compound; symmetry; functional; computed least direct gap [eV]; computed band gap with spin-orbit coupling [eV]
Tl2Si4O9; P63/m; hybrid DFT (HSE06); 4.48; 4.21